otherwise uncovered germanium (001) surface with 2×1 periodicity, reaction Br* + H* → HBr(g) (recombinative desorption) at the two atoms of one dimer (Ge-Br and Sn-H), 2.56 nm² slab cell
functional: rev-vdW-DF2//r2SCAN+rVV10
remark: r2SCAN+rVV10 missed its lab check on barriers
forward activation energy: 1.17 eV
reverse barrier height with respect to the products in their adsorbed state: 0.06 eV
overall activation energy, largest rise from any state to a later one, with desorption included: 1.41 eV

4H-SiC(000-1), with one H on each top C atom, after adsorbing 6.1 O per nm², removal of one surface atom as Si(g), 0.98 nm² cell
functional: RPBE//r2SCAN+rVV10
remark: not checked against measurements; a rebuilt layer, which a real surface needn't reach; an upper bound; on the hexagonally stacked one of this polytype's two terraces; this coverage is unstable against its neighbours, or a lower structure was missed
minimum removal energy over the sites sampled, any ligands coming from the surface: 8.63 eV

an O vacancy holding one H in amorphous In2O3 (in cells of 150 atoms), charge -1, with H bonded to In at 1.85 Å, In at 2.23 Å, and 2.67 Å from the nearest O
functional: DFT (r2SCAN)
remark: a learned potential made the glass; this method's wavenumbers just missed their lab check
highest harmonic wavenumber of H: 1347 cm-1
Q$_{B}$(H): -0.47 e

amorphous ternary oxide containing gallium and zinc in a mole ratio of 1 to 5, O atom (bonded to 1 Ga and 3 Zn; 2.75 Å from the defect) at an O vacancy (charge 0; the missing O was bonded to 1 Ga and 2 Zn; nearest metals Ga at 1.5 Å, Zn at 1.5 Å, Zn at 2.2 Å, Zn at 3.2 Å and Zn at 3.6 Å)
functional: DFT (r2SCAN)
remark: not checked against measurements; a learned potential made the glass; with the core hole its sign may differ
initial-state contribution to the O 1s binding energy shift from the average over O atoms in the defect-free film: 0.19 eV
initial-state ΔBE(O 1s) vs. the same atom without the defect: -0.04 eV